First-principles data

We ran transition-state theory on r2SCAN+rVV10 on the reaction HfCp2Cl2 → C10H9Cl2Hf* + H* (by C-H scission; HfCp2Cl2 = dichlorobis(cyclopentadienyl)hafnium) at a full inhibitor layer of acetylacetone (enol) (bound by Hacac → C5H7O2* + ½ H2; 2.7 per nm²) on clean tungsten (110) surface (1.48 nm² slab cell, gas phase at 10 Pa) (remark: not checked against measurements; with estimated vibrations) and found that its base-10 logarithm of the Arrhenius A factor for reaction from the adsorbed precursor state in s⁻¹ at 250 °C is 12.0 and its log10 of the rate constant from the adsorbed state in s⁻¹ at 250 °C is -13.7. When gaseous BHI2 (10 Pa in 100 Pa N₂) is calculated with unimolecular rate theory on PBE0-D3(BJ) (remark: the same calculation in ωB97M-V missed its lab check on main-group rates), the log10 of the total unimolecular decomposition rate constant in s⁻¹ at 100 °C, one-step channels is -34.8, the log10 of the total unimolecular decomposition rate constant in s⁻¹ at 200 °C, one-step channels is -25.0, the log10 of the total unimolecular decomposition rate constant in s⁻¹ at 300 °C, one-step channels is -18.6 and the log10 of the total unimolecular decomposition rate constant in s⁻¹ at 400 °C, one-step channels is -14.2. When a Ga atom (neighbours O at 1.86, 1.88, 1.95 and 2.02 Å; H at 1.74 Å; nearest metal Ga at 2.86 Å; 1.63 Å from the defect) at an O vacancy holding two H (charge +2; as one H on metal and a hydroxyl; the missing O was bonded to 3 Ga; nearest metals Ga at 1.6 Å, Ga at 2.0 Å, Ga at 2.7 Å, Ga at 3.4 Å and Ga at 3.4 Å) in amorphous oxide of Ga and Zn in the atomic ratio 2:1 is calculated with LAK ΔSCF on r2SCAN geometries (remark: not checked against measurements; a learned potential made the glass; includes a lasting rearrangement of the glass; without the cell's charged background, about 0.2 eV higher per unit of positive charge), the XPS chemical shift ΔEb of the Ga 2p level relative to its mean in the defect-free film is 0.49 eV. We ran ωB97M-V//ωB97X-D3(BJ) on gaseous SeH(iPr) (name: hydrido(isopropyl)selenium) and found that its vertical IP is 8.68 eV. We ran r2SCAN+rVV10 on wurtzite GaN with Zn on 16.7% of the cation sites and Nb on 8.33% of the cation sites (stress-free, one quasi-random Ga36Zn8Nb4N48 cell, single domain) (remark: not checked against measurements) and found that its piezoelectric stress coefficient e33 is 0.92 C m⁻², its piezoelectric stress coefficient e31 is -0.37 C m⁻², its piezoelectric stress coefficient e15 is -0.25 C m⁻² and its piezoelectric stress constant e31,f of a clamped thin film is -0.65 C m⁻². We ran r2SCAN+rVV10 on layered hexagonal phase of Ga₀.₇₅Sc₀.₂₅N with an aluminum cation fraction of 16.7%, constrained to stay flat (zero external stress, random alloy modelled by one Ga₂₈Sc₁₂Al₈N₄₈ SQS) and found that its effective coordination number of N is 4.2 and its average bond length of N is 2.014 Å. When an O atom (bonded to 1 In and 3 Zn; 2.74 Å from the defect) at interstitial H (charge -1; as H on metal; nearest metals Zn at 1.8 Å, In at 1.9 Å, Zn at 2.0 Å, Zn at 3.0 Å and In at 3.1 Å) in amorphous oxide of In and Zn in the atomic ratio 1:1 is calculated with DFT-r2SCAN (remark: not checked against measurements; a learned potential made the glass; it may ionize in a larger cell; usually not the lowest form at this charge; without the cell's charged background, about 0.2 eV higher per unit of positive charge; with the core hole its sign may differ), the initial-state ΔBE(O 1s) vs. the O mean in the defect-free film is -0.19 eV and the initial-state chemical shift of the O 1s XPS binding energy from the same atom's defect-free value is -0.10 eV. We ran ωB97M-V/SMD//B3LYP-D4 on the aqueous cleavage of the Sc-O bond of Sc(OH)2(H2O)-OSc(OH)2(H2O) (a cluster model of Sc2O3) by H3PO4 (3 further explicit waters, etchant at 1 mol/L, a path on which the metal first binds the new group) (remark: this method missed its lab check; the change with temperature is unreliable; the metal has fewer neighbors than in many solids, so may react far more easily than its film; the metal may hold too few waters; ωB97M-V's barriers on metals are below measured ones; forms with a further bridge, which can be much lower, were left out) and found that its largest free energy barrier at 80 °C measured from the reactants or any preceding minimum is 58.6 kJ/mol, its log10 k (Eyring, per bond, k in s⁻¹, 80 °C, 1 M etchant) is 4.2, its largest free energy barrier at 160 °C measured from the reactants or any preceding minimum is 60.8 kJ/mol and its log10 k (Eyring, per bond, k in s⁻¹, 160 °C, 1 M etchant) is 5.6. We ran rev-vdW-DF2 on iPr-dad adsorbed on Co/Si-terminated CoSi(100) (iPr-dad: 1,4-diisopropyl-1,4-diazabutadiene) and found that its zero-point energy change on adsorption (ΔZPE) is 0.02 eV, its Bader net charge Q_ads is -1.46 e, its ΔWF on adsorption, 1.56 nm² per adsorbate is -0.88 eV and its highest harmonic vibrational frequency of the adsorbate is 3023 cm-1. When a shorted capacitor of wurtzite AlN (0001) between N-ended NbN(111) electrodes (8 cation planes thick, rock-salt NbN strained to fit the film, abrupt single-domain model) is calculated with r2SCAN+rVV10 (remark: this method missed its lab check; an electrode reconstructed; includes any change in the interface's bonding), the n-type Schottky barrier for P away from the electrode relative to P toward it is 1.01 eV, the change in electron Schottky barrier height on polarization reversal, scaled to a thick film (P away from minus toward the electrode) is 1.05 eV and the eff. screening length is 0.034 Å. When the aqueous reaction B(OH)3 + H2O2 → H2O + B(OH)2(OOH) (undissociated molecules at 1 mol/L in pure water, no explicit solvent) is calculated with DLPNO-CCSD(T)/CBS//B3LYP-D4 plus ωB97M-V/SMD solvation (remark: checked against only a few measurements), the G(products) − G(reactants) at 25 °C is 15.6 kJ/mol. We ran transition-state theory on optB88-vdW//r2SCAN+rVV10 (no better than guessing on published processes) on the initial uptake of MoO2Cl2 after the inhibitor acetylacetone (enol) (100 Pa; a layer with a one-molecule gap in each cell wherever it stays) on pristine TiN(100) against an amorphous HfO₂ surface carrying 6.7 OH groups per nm² (gas-phase precursor at a pressure of 10 Pa) (remark: r2SCAN+rVV10 missed its lab check on sticking probabilities; first steps on ideal surfaces, not a film's selectivity; one patch of a glass that a learned potential made; this approach missed its lab check on selectivity; uptake on HfO2 is rough; uptake on TiN(100) is rough) and found that its orders of magnitude in uptake-rate ratio, TiN(100) over HfO₂, at 250 °C is 0.0.